When gaseous W2Cl10 in the saturated vapor over solid W2Cl10 (hypothetical molecular solid isotypic with the molybdenum analogue, P-1, Z(primitive) = 1) is calculated with rev-vdW-DF2 (remark: this method missed its lab check on differences between like compounds; melting and decomposition are ignored; the crystal's vibrations may need more k-points; the crystal's electronic state is unsure; this functional's sublimation energies depend on the pseudopotentials), the mole fraction (at the temperature where the vapor pressure is 1 Torr) is 0.00051.